O_i near the a-Hf₀.₅Zr₀.₅O₂/a-SiO₂ interface, 5.8 Å inside a-Hf₀.₅Zr₀.₅O₂ from interface 2, coordinated by 2 O (q = +2) or by 1 Hf and 2 Zr (q = -2) / DFT-r2SCAN (remark: one site in one model; the glass itself may hold the carrier; its depth differs with its charge; the same calculation in HSE06 missed its lab check) / defect level (+2/0) above EV of a-Hf₀.₅Zr₀.₅O₂ 0.43 eV